Simulation summary

Crystal & Case & Functional & Remark & Result \\
\hline
Pca2_1 HfO2:(Y,Gd) with 3.12% Y and 3.12% Gd on the cation sublattice and 1.56% charge-compensating V_O on the O sublattice & stress-free, one quasi-random Hf30YGdO63 cell, lowest unconstrained path found for polarization reversal in 32 formula units & PBEsol & not checked against measurements & polarization switching barrier 50.8 meV per formula unit \\
GaN (wurtzite), Mg content 4.17% and Ti content 4.17% of cation sites & stress-free, one quasi-random Ga44Mg2Ti2N48 cell, lowest unconstrained path found for polarization reversal in 48 formula units & LDA & not checked against measurements & polarization switching barrier 112.5 meV per formula unit \\
Pca2₁ HfO2 & (101) film at -1% biaxial strain, lowest unconstrained path found for polarization reversal in 32 formula units & LDA & not checked against measurements & polarization switching barrier 55.4 meV per formula unit \\
wurtzite AlN with La on 4.17% of the cation sites & stress-free, one quasi-random Al46La2N48 cell, uniform polarization reversal through the layered hexagonal structure & PBEsol & not checked against measurements & polarization switching barrier 224.5 meV per formula unit; energy difference between the reversed and initial states at fixed dopant positions 0.0 meV per formula unit; half the switched polarization along c 130.5 μC cm⁻² \\
Si-substituted Pca2₁ HfO2, 6.25% of cation sites & (001) film at -2% biaxial strain, one quasi-random Hf30Si2O64 cell, uniform polarization reversal with oxygen crossing the cation planes, through Pbcm & PBEsol & not checked against measurements & polarization switching barrier 153.9 meV per formula unit; energy difference between the reversed and initial states at fixed dopant positions 0.4 meV per formula unit; half the switched polarization along c 76.2 μC cm⁻² \\
wurtzite GaN with Y on 33.3% of the cation sites & (0001) film at +1% biaxial strain, one quasi-random Ga32Y16N48 cell, lowest unconstrained path found for polarization reversal in 48 formula units & LDA & not checked against measurements & polarization switching barrier 52.0 meV per formula unit \\
Pca2₁ Hf0.5Zr0.5O2 & (111) film at -1% biaxial strain, one quasi-random Hf16Zr16O64 cell, lowest unconstrained path found for polarization reversal in 32 formula units & r²SCAN & not checked against measurements & polarization switching barrier 39.7 meV per formula unit \\
ZrO2 in the polar orthorhombic phase (space group Pca2_1, No. 29) with uncompensated V_O on 3.12% of O sites & stress-free, Zr32O62 cell, uniform polarization reversal with oxygen crossing the cation planes, through Pbcm & LDA & not checked against measurements & polarization switching barrier 102.5 meV per formula unit; energy difference between the reversed and initial states at fixed dopant positions 2.5 meV per formula unit; half the switched polarization along c 63.6 μC cm⁻² \\
wurtzite AlN with Zn on 25% of the cation sites and Ti on 25% of the cation sites & stress-free, one quasi-random Al24Zn12Ti12N48 cell, lowest unconstrained path found for polarization reversal in 48 formula units & r²SCAN & not checked against measurements; may be too low & polarization switching barrier 74.5 meV per formula unit \\
lutetium-doped wurtzite AlN (16.7% of cation sites) & (0001) film at -3% biaxial strain, one quasi-random Al40Lu8N48 cell, uniform polarization reversal through the layered hexagonal structure & r2SCAN+rVV10 & not checked against measurements & polarization switching barrier 618.0 meV per formula unit; energy difference between the reversed and initial states at fixed dopant positions 4.6 meV per formula unit; half the switched polarization along c 137.9 μC cm⁻² \\
polar orthorhombic (Pca21) HfO2 with La on 6.25% of the cation sites and compensating vacancies on 1.56% of the O sites, with the dopants filling adjacent cation planes in turn, normal to the polar phase's c axis & stress-free, Hf30La2O63 cell, lowest unconstrained path found for polarization reversal in 32 formula units & LDA & not checked against measurements & polarization switching barrier 48.5 meV per formula unit \\
GaN (wurtzite), Mg content 12.5% and Si content 12.5% of cation sites & stress-free, one quasi-random Ga36Mg6Si6N48 cell, lowest unconstrained path found for polarization reversal in 48 formula units & PBEsol & not checked against measurements & polarization switching barrier 91.9 meV per formula unit \\
polar orthorhombic (Pca21) HfO2 with Al on 6.25% of the cation sites and compensating vacancies on 1.56% of the O sites & stress-free, one quasi-random Hf30Al2O63 cell, lowest unconstrained path found for polarization reversal in 32 formula units & r2SCAN+rVV10 & not checked against measurements; may be too low; the saddle is unconfirmed & polarization switching barrier 38.5 meV per formula unit \\
Ti-substituted Pca2₁ Hf0.5Zr0.5O2, 6.25% of cation sites & (001) film at 0% biaxial strain, one quasi-random Hf15Zr15Ti2O64 cell, uniform polarization reversal through the tetragonal structure & PBEsol & not checked against measurements & polarization switching barrier 58.5 meV per formula unit; energy difference between the reversed and initial states at fixed dopant positions 2.1 meV per formula unit; half the switched polarization along c 54.3 μC cm⁻² \\
Ta-doped polar orthorhombic (Pca2_1) HfO2 with Ta on 12.5% of the cation sites and compensating vacancies on 3.12% of the cation sites & stress-free, one quasi-random Hf27Ta4O64 cell, uniform polarization reversal with oxygen crossing the cation planes, through Pbcm & PBEsol & not checked against measurements & polarization switching barrier 161.0 meV per formula unit; energy difference between the reversed and initial states at fixed dopant positions -2.7 meV per formula unit; half the switched polarization along c 67.6 μC cm⁻² \\
Ta-doped polar orthorhombic (Pca2_1) ZrO2 with Ta on 12.5% of the cation sites and compensating vacancies on 3.12% of the cation sites & stress-free, one quasi-random Zr27Ta4O64 cell, uniform polarization reversal through the tetragonal structure & PBEsol & not checked against measurements & polarization switching barrier 42.4 meV per formula unit; energy difference between the reversed and initial states at fixed dopant positions 8.4 meV per formula unit; half the switched polarization along c 55.8 μC cm⁻² \\
gadolinium-doped wurtzite GaN (8.33% of cation sites) & (0001) film at 0% biaxial strain, one quasi-random Ga44Gd4N48 cell, uniform polarization reversal through the layered hexagonal structure & r²SCAN & not checked against measurements & polarization switching barrier 503.8 meV per formula unit; energy difference between the reversed and initial states at fixed dopant positions 0.5 meV per formula unit \\
AlN (wurtzite), Ca content 8.33% and Si content 8.33% of cation sites & stress-free, one quasi-random Al40Ca4Si4N48 cell, lowest unconstrained path found for polarization reversal in 48 formula units & HSE06 on r2SCAN+rVV10 geometries & not checked against measurements & polarization switching barrier 76.4 meV per formula unit \\
polar orthorhombic (Pca21) ZrO2 with Sc on 6.25% of the cation sites and compensating vacancies on 1.56% of the O sites & (001) film at -1% biaxial strain, one quasi-random Zr30Sc2O63 cell, uniform polarization reversal with the polar and spacer layers swapping roles & r2SCAN+rVV10 & not checked against measurements & polarization switching barrier 37.5 meV per formula unit; energy difference between the reversed and initial states at fixed dopant positions 15.1 meV per formula unit; half the switched polarization along c 52.2 μC cm⁻² \\
wz-AlN with Sc on 41.7% of all cation sites, added plane by plane to adjacent (0001) layers & stress-free, Al28Sc20N48 cell, lowest unconstrained path found for polarization reversal in 48 formula units & LDA & not checked against measurements; its saddle is one of uniform reversal & polarization switching barrier 27.1 meV per formula unit \\
lanthanum-doped wurtzite Al0.67Sc0.33N (16.7% of cation sites) & (0001) film at +2% biaxial strain, one quasi-random Al24Sc16La8N48 cell, lowest unconstrained path found for polarization reversal in 48 formula units & HSE06 on r2SCAN+rVV10 geometries & not checked against measurements & polarization switching barrier 24.9 meV per formula unit \\
polar Pca2₁ phase of ZrO2 with 6.25 cat.% Sc and F on 3.12% of anion sites & stress-free, one quasi-random Zr30Sc2O62F2 cell, uniform polarization reversal with oxygen crossing the cation planes, through Pbcm & r2SCAN+rVV10 & not checked against measurements & polarization switching barrier 123.4 meV per formula unit; energy difference between the reversed and initial states at fixed dopant positions 0.0 meV per formula unit; half the switched polarization along c 64.7 μC cm⁻² \\
polar orthorhombic (Pca21) ZrO2 with Fe on 12.5% of the cation sites and compensating vacancies on 3.12% of the O sites & stress-free, one quasi-random Zr28Fe4O62 cell, uniform polarization reversal with oxygen crossing the cation planes, through Pbcm & PBEsol & not checked against measurements; includes an atom's hop to another site; an electronic state is unsure & polarization switching barrier 117.6 meV per formula unit; energy difference between the reversed and initial states at fixed dopant positions 19.0 meV per formula unit; half the switched polarization along c 72.4 μC cm⁻² \\
polar orthorhombic (Pca21) HfO2 with Al on 18.8% of the cation sites and compensating vacancies on 4.69% of the O sites & stress-free, one quasi-random Hf26Al6O61 cell, uniform polarization reversal with oxygen crossing the cation planes, through Pbcm & HSE06 on r2SCAN+rVV10 geometries & not checked against measurements; the polar phase is strongly distorted & polarization switching barrier 180.4 meV per formula unit \\
Sc/Ta co-substituted Pca2₁ ZrO2 (Sc on 6.25% of cation sites, Ta on 6.25% of cation sites) & stress-free, one quasi-random Zr28Sc2Ta2O64 cell, uniform polarization reversal with the polar and spacer layers swapping roles & HSE06 on r2SCAN+rVV10 geometries & not checked against measurements; may be too low, as this method's own top may lie elsewhere; another path to the same state is lower & polarization switching barrier 40.7 meV per formula unit \\
Y/Ta co-substituted Pca2₁ ZrO2 (Y on 6.25% of cation sites, Ta on 6.25% of cation sites) & (001) film at 0% biaxial strain, one quasi-random Zr28Y2Ta2O64 cell, uniform polarization reversal with oxygen crossing the cation planes, through Pbcm & LDA & not checked against measurements & polarization switching barrier 131.0 meV per formula unit; energy difference between the reversed and initial states at fixed dopant positions -0.5 meV per formula unit; half the switched polarization along c 66.5 μC cm⁻² \\
Ge-substituted Pca2₁ Hf0.5Zr0.5O2, 6.25% of cation sites & (001) film at +2% biaxial strain, one quasi-random Hf15Zr15Ge2O64 cell, lowest unconstrained path found for polarization reversal in 32 formula units & PBEsol & not checked against measurements; the path passes a structure below both polar states; its saddle is one of uniform reversal & polarization switching barrier 0.3 meV per formula unit \\
polar orthorhombic (Pca21) Hf0.5Zr0.5O2 with La on 12.5% of the cation sites and Ta on 12.5% of the cation sites & stress-free, one quasi-random Hf12Zr12La4Ta4O64 cell, uniform polarization reversal through the tetragonal structure & r2SCAN+rVV10 & not checked against measurements; the polar phase is strongly distorted & polarization switching barrier 24.4 meV per formula unit; energy difference between the reversed and initial states at fixed dopant positions -7.6 meV per formula unit; half the switched polarization along c 39.2 μC cm⁻² \\
wurtzite ZnO & (0001) film at -1% biaxial strain, lowest unconstrained path found for polarization reversal in 48 formula units & PBEsol & not checked against measurements & polarization switching barrier 65.9 meV per formula unit \\
polar orthorhombic (Pca21) Hf0.5Zr0.5O2 with Sc on 6.25% of the cation sites and compensating vacancies on 1.56% of the O sites & (111) film at -3% biaxial strain, one quasi-random Hf15Zr15Sc2O63 cell, uniform polarization reversal with oxygen crossing the cation planes, through Pbcm & r2SCAN+rVV10 & not checked against measurements & polarization switching barrier 126.9 meV per formula unit; energy difference between the reversed and initial states at fixed dopant positions 11.1 meV per formula unit; half the switched polarization along c 70.1 μC cm⁻²; spontaneous polarization along the film normal 42.2 μC cm⁻² \\
AlN (wurtzite), Mg content 12.5% and Mo content 4.17% of cation sites & stress-free, one quasi-random Al40Mg6Mo2N48 cell, uniform polarization reversal through the layered hexagonal structure & r²SCAN & not checked against measurements & polarization switching barrier 145.3 meV per formula unit; energy difference between the reversed and initial states at fixed dopant positions 2.2 meV per formula unit; half the switched polarization along c 126.1 μC cm⁻² \\
Pca2_1 Hf0.5Zr0.5O2:(La,Ga) with 3.12% La and 3.12% Ga on the cation sublattice and 1.56% charge-compensating V_O on the O sublattice & stress-free, one quasi-random Hf15Zr15LaGaO63 cell, uniform polarization reversal with oxygen crossing the cation planes, through Pbcm & r²SCAN & not checked against measurements & polarization switching barrier 149.2 meV per formula unit; energy difference between the reversed and initial states at fixed dopant positions 0.0 meV per formula unit; half the switched polarization along c 68.4 μC cm⁻² \\